Formula; System; Theory; Gallium–iodine distance for the bond that the reaction forms [Å]; MBO(Ga–I) for the bond formed during the reaction
the transition state of the gas-phase ligand exchange TiI4 + Ga(CH3)3 → Ti(CH3)I3 + Ga(CH3)2I; singlet path, step 2 of 2; ωB97X-D3(BJ); 2.56; 0.75